clean GaN(10-10), reaction PH3(g) → PH2* + H* (dissociative adsorption; PH2 goes to the Ga atom and H to the N atom) at two top atoms that face each other across a trough (bare Ga and bare N), 1.32 nm² cell by r2SCAN+rVV10 => R(P-Ga) in the transition-state geometry, new bond 2.42 Å, R(H-N) in the transition-state geometry, new bond 1.69 Å, d(P–H) at the TS (bond cleaved) 1.50 Å, lower bound on the imaginary frequency of the transition state 407 cm⁻¹